{"formula": "P substituting for Mo at the (112)[1-10] symmetric tilt grain boundary in C11b MoSi2", "case": "most stable site, one solute atom per 0.82 nm²", "xc": "DFT-r2SCAN", "shortest P-Si distance from the solute [Å]": 2.41, "shortest P-Mo distance from the solute [Å]": 2.47, "Bader charge of the P solute [e]": -0.92, "Voronoi volume of the P solute [Å³]": 15.8}